Computed values

When the P-O pair (P$_{\mathrm{Si}}$–O$_{\mathrm{i}}$) in β-Si$_3$N$_4$ in P6$_3$/m (lowest-energy configuration for each charge state) is calculated with DFT-HSE06 (remark: the supercell may bias an open shell's anisotropy; a charge isn't stable at this strain; not checked against measurements), the transition level above the valence band top at -2% biaxial strain in the (001) plane (0/-1) is 1.500 eV.

We ran DFT-HSE06 on a B atom occupying a Si lattice site in 4H-SiC (lowest-energy configuration for each charge state) (remark: it may have changed its form; not checked against measurements) and found that its transition level above the valence band top at -2% biaxial strain in the (001) plane (0/-1) is 0.255 eV.